First-principles data

Compound  Case  Method  Remark  ⁸⁹Y hyperfine A-tensor eigenvalue of smallest magnitude [MHz]  Intermediate-magnitude principal value of the ⁸⁹Y hyperfine tensor [MHz]  Largest-magnitude principal value of the ⁸⁹Y hyperfine tensor [MHz]
alpha-aluminum(III) oxide  Mg(Al)-Y(Al) associate, charge +1, spin 1, about C1 symmetry, nucleus: Y with 8 O at 2.07 to 3.04 Å, part of the defect, 3.11 Å from the atom with the most spin  HSE  the isotropic part lacks core polarization  -6.15  -6.18  -13.0